DFT results

Within HSE06 on r2SCAN geometries, an In atom (bonded to 6 O; 3.15 Å from the defect) at an O vacancy holding one H (charge -1; as H on metal; the missing O was bonded to 2 In and 1 Ga; nearest metals Ga at 1.5 Å, In at 2.0 Å, In at 2.6 Å, In at 3.2 Å and Ga at 3.2 Å) in amorphous In-Ga oxide (In:Ga = 2:1) (remark: such values missed their lab check, which had only other elements; a learned potential made the glass; it may ionize in a larger cell; metals trap two of the electrons, and in HSE06 such forms are almost never as stable as charge +1) is found to have a ¹¹⁵In quadrupolar coupling constant C_Q of 276 MHz.